Formula	Space group	System	Method	Remark	Result	expt.
Ge (germanium)	-	fluorine–vacancy complex (F_i–Vac_Ge), overall spin moment 1 μB when the defect charge is 0, 2 μB when it is -1	HISS	the spin is unsure; this method missed its lab check	transition level above valence band (0/-1) 0.44 eV; transition level below conduction band (0/-1) 0.62 eV	-
sinoite (disilicon dinitride oxide)	-	boron-on-nitrogen substitution	r2SCAN with HSE06 band edges	an unsure finite-size correction; a charge may not be stable; the host's gap may be too narrow	transition level above valence band (+3/+2) 0.57 eV; transition level below conduction band (+3/+2) 6.05 eV	-
HfO2 (hafnium(IV) oxide)	Pca2_1	hafnium vacancy defect, net magnetization 0 μB (q = -2), 1 μB (q = -3), metastable geometry for q = -3	HISS	one charge is never the lowest (negative U); this method missed its lab check	transition level above valence band (-2/-3) 2.68 eV; transition level below conduction band (-2/-3) 4.29 eV	-
cubic yttrium sesquioxide	Ia-3	oxygen vacancy defect, overall spin moment 1 μB when the defect charge is +1, 0 μB when it is 0	DD-r2SCAN	-	transition level above valence band (+1/0) 4.95 eV; transition level below conduction band (+1/0) 1.86 eV	-
GaN (gallium mononitride)	-	rhodium-on-gallium substitution, ground-state configuration in each charge state	HSE06	not checked against measurements	transition level above valence band (+1/0) 1.45 eV; pressure coefficient of the transition level's height above the valence band (+1/0) 5 meV/GPa; pressure coefficient of the transition level's depth below the conduction band (+1/0) 33 meV/GPa	-
ordered In0.75Al0.25As	P-43m	hydrogen interstitial, chemically ordered alloy	HSE06	a lower state may be missing; spin-orbit coupling matters here, and is left out	transition level above valence band (+1/-1) 0.91 eV; transition level below conduction band (+1/-1) 0.12 eV	-
tetragonal germanium(IV) oxide	-	vacancy–nitrogen complex (Vac_O–N_O), ground-state configuration in each charge state	r2SCAN	not checked against measurements	transition level above valence band (+2/+1) 0.47 eV; pressure coefficient of the transition level's height above the valence band (+2/+1) -6 meV/GPa; pressure coefficient of the transition level's depth below the conduction band (+2/+1) 58 meV/GPa	-
an adatom of Ti on free-standing monolayer 1T-ZrSe2	-	-	r2SCAN+rVV10	such values missed their lab check	transition level above valence band (+2/+1) 0.25 eV; transition level below conduction band (+2/+1) 0.59 eV; transition level relative to the vacuum level (+2/+1) -5.74 eV; transition level above valence band (+1/0) 0.63 eV; transition level below conduction band (+1/0) 0.21 eV; transition level relative to the vacuum level (+1/0) -5.36 eV	-
β-Si3N4	P63/m	interstitial C, net spin 1 μB at charge +1 and 2 μB at charge 0, in a metastable form at charge +1	DD-r2SCAN	-	transition level above valence band (+1/0) 1.47 eV; transition level below conduction band (+1/0) 5.48 eV	-
4H-carborundum	-	chromium-on-silicon substitution, at the k site of Si, total magnetic moment 3 μ_B for q = -1 and 4 μ_B for q = -2	DD-r2SCAN	-	transition level above valence band (-1/-2) 3.20 eV; transition level below conduction band (-1/-2) 0.30 eV	SiC (4H, P63mc): defect level below the conduction band 0.18 eV (for Cr, double acceptor, (-/2-) charge transition, quasicubic site, 51Cr implanted, DLTS)
interstitial O in non-crystalline InGaZnO4	-	at a site where it rests at charge 0 as a peroxide ion, with O bonded to In at 2.12 Å, In at 2.16 Å, and O bonded to In at 2.11 Å	r2SCAN	a learned potential made the glass; not checked against measurements, and a related check on crystals missed; one site in one model	transition level above valence band (0/-2) 0.57 eV	-
W-site Bi in free-standing 2H-WSe2 single layer	-	-	HSE06	such values missed their lab check	transition level above valence band (-1/-2) 2.08 eV; transition level below conduction band (-1/-2) 0.00 eV; transition level relative to the vacuum level (-1/-2) -3.40 eV	-
ordered Ge0.25Si0.75	P-4m2	calcium-on-germanium substitution, chemically ordered alloy	DD-RSH-CAM	a charge may not be stable; may be too deep; this method missed its lab check	transition level above valence band (-1/-2) 0.74 eV; transition level below conduction band (-1/-2) 0.15 eV	-
rhombohedral moly disulfide	-	yttrium-on-molybdenum substitution	r2SCAN+rVV10 with HSE06 band edges + a hydrogenic model with r2SCAN's band mass	the carriers may be the host's own; less sure for a partly filled d or f shell; this method missed its lab check	transition level above valence band (0/-1) 0.08 eV; transition level below conduction band (0/-1) 1.34 eV	-
monoclinic zirconium(IV) oxide	-	argon interstitial	HSE06	the carriers may be the host's own; a lower state may be missing; the host's gap may be too narrow; this method missed its lab check	transition level above valence band (+2/0) 1.75 eV; transition level below conduction band (+2/0) 3.52 eV; transition level above valence band (0/-1) 4.96 eV; transition level below conduction band (0/-1) 0.31 eV	-
tetragonal barium metatitanate	P4mm	nickel interstitial	r2SCAN with HSE06 band edges	the perfect host is probably unstable at 0 K; not converged with the cell's size; a lower state may be missing; less sure for a partly filled d or f shell; the host's gap is unsure	transition level above valence band (+4/+3) 0.42 eV; transition level below conduction band (+4/+3) 2.89 eV	-
cubic Sc2O3	Ia-3	Ge on Sc's site, on the 8a site with 6 O neighbours at a mean 2.12 Å	HSE06	the host's gap may be too narrow; this method missed its lab check	transition level above valence band (+1/-1) 4.21 eV; transition level below conduction band (+1/-1) 1.51 eV	-
ordered Hf0.5Zr0.5O2	Pc	oxygen vacancy defect, O site, 2 Hf + 2 Zr neighbours at a mean 2.19 Å, net moment 0 μB at charge 0 and 1 μB at charge -1, metastable form at charge 0	r2SCAN	this method missed its lab check	transition level above valence band (0/-1) 4.23 eV; transition level below conduction band (0/-1) 0.24 eV	-
Mo-site Au in free-standing 2H-MoTe2 single layer	-	-	r2SCAN+rVV10	such values missed their lab check	transition level above valence band (0/-1) 0.84 eV; transition level below conduction band (0/-1) 0.34 eV; transition level relative to the vacuum level (0/-1) -4.24 eV; transition level above valence band (-1/-2) 1.47 eV; transition level below conduction band (-1/-2) -0.30 eV; transition level relative to the vacuum level (-1/-2) -3.60 eV	-
I adatom on free-standing monolayer h-BN	-	-	r2SCAN+rVV10	such values missed their lab check	transition level above valence band (+1/0) -0.90 eV; transition level relative to the vacuum level (+1/0) -6.94 eV; transition level above valence band (0/-1) 2.25 eV; transition level relative to the vacuum level (0/-1) -3.79 eV	-
interstitial O in amorphous In-Ga-Zn oxide (In:Ga:Zn = 1:2:1)	-	at a site where it rests at charge 0 as a peroxide ion, with O bonded to Ga at 1.91 Å, Ga at 2.11 Å, and O bonded to Ga at 1.95 Å, Zn at 2.03 Å	r2SCAN	a learned potential made the glass; not checked against measurements, and a related check on crystals missed; one site in one model; includes a lasting rearrangement of the glass	transition level above valence band (0/-2) 0.70 eV	-
O2 on Se's site in free-standing monolayer PdSe2 (pentagonal)	-	-	dielectric-dependent range-separated hybrid r2SCAN	such values missed their lab check	transition level above valence band (0/-1) 2.58 eV; transition level below conduction band (0/-1) 0.23 eV; transition level relative to the vacuum level (0/-1) -3.72 eV	-
an adatom of Sb on free-standing monolayer phosphorene	-	-	rev-vdW-DF2	such values missed their lab check	transition level above valence band (+1/0) 0.26 eV; transition level below conduction band (+1/0) 0.52 eV; transition level relative to the vacuum level (+1/0) -4.89 eV; transition level above valence band (0/-1) 0.97 eV; transition level below conduction band (0/-1) -0.19 eV; transition level relative to the vacuum level (0/-1) -4.19 eV	-
Zn_i in amorphous Si3N4	-	mean over the most stable site of each cell	r2SCAN	not checked against measurements; a learned potential made the glass; the guest binds to a flaw of the glass in some cells; a charge between them is left out, as it didn't stay on the guest	transition level above valence band (+2/0) 1.30 eV	-
C substitutional at the Se site of freestanding single-layer InSe	-	-	dielectric-dependent range-separated hybrid r2SCAN	such values missed their lab check	transition level above valence band (+1/0) 0.61 eV; transition level below conduction band (+1/0) 2.57 eV; transition level relative to the vacuum level (+1/0) -6.33 eV; transition level above valence band (0/-1) 1.86 eV; transition level below conduction band (0/-1) 1.32 eV; transition level relative to the vacuum level (0/-1) -5.08 eV	-
A-lanthanum sesquioxide	-	titanium-on-lanthanum substitution	G₀W₀@r2SCAN + r2SCAN relaxation energies	less sure for a partly filled d or f shell; r2SCAN misplaces the host's 4f levels; a charge may not be stable; an unsure finite-size correction; the host's gap may be too narrow; not converged with the cell's size; not checked against measurements	transition level above valence band (-2/-4) 5.26 eV; transition level above valence band (-4/-5) 5.36 eV	-
selenium atom replacing sulfur in a free-standing 1T-ZrS2 monolayer	-	-	HSE06	the defect holds the carrier little better than the perfect sheet does; no stable state was found at the charge between them; a charge is only barely stable; such values missed their lab check	transition level above valence band (+2/0) 0.09 eV; transition level below conduction band (+2/0) 1.97 eV; transition level relative to the vacuum level (+2/0) -7.02 eV	-
MgO (magnesium monoxide)	-	vacancy–lithium complex (Vac_Mg–Li_Mg), ground-state configuration in each charge state	DD-r2SCAN	the pair may not be bound; not checked against measurements	transition level above valence band (-1/-2) 2.51 eV; pressure coefficient of the transition level's height above the valence band (-1/-2) 13 meV/GPa; pressure coefficient of the transition level's depth below the conduction band (-1/-2) 51 meV/GPa	-
sulfur atom replacing tin in a free-standing 1T-SnS2 monolayer	-	-	HSE06	one charge is never the lowest in HSE06 (negative U); such values missed their lab check	transition level above valence band (+2/+1) 0.71 eV; transition level below conduction band (+2/+1) 1.81 eV; transition level relative to the vacuum level (+2/+1) -6.73 eV; transition level above valence band (+1/0) 0.49 eV; transition level below conduction band (+1/0) 2.03 eV; transition level relative to the vacuum level (+1/0) -6.95 eV	-
α-aluminum(III) oxide	-	chromium-on-aluminum substitution, ground-state configuration in each charge state	r2SCAN	not checked against measurements	transition level above valence band (+1/0) 1.09 eV; pressure coefficient of the transition level's height above the valence band (+1/0) 6 meV/GPa; pressure coefficient of the transition level's depth below the conduction band (+1/0) 44 meV/GPa	-
AlN (aluminium nitride)	-	nitrogen on the aluminum site, net magnetization 0 μB (q = 0), 1 μB (q = -1), metastable geometry for q = 0	HSE06	-	transition level above valence band (0/-1) 2.43 eV; transition level below conduction band (0/-1) 3.16 eV	-
B-diniobium pentoxide	-	titanium-on-niobium substitution	r2SCAN with HSE06 band edges	less sure for a partly filled d or f shell; the host's gap is unsure; this method missed its lab check	transition level above valence band (+3/+2) 1.04 eV; transition level below conduction band (+3/+2) 3.02 eV; transition level above valence band (+2/-1) 1.11 eV; transition level below conduction band (+2/-1) 2.95 eV	-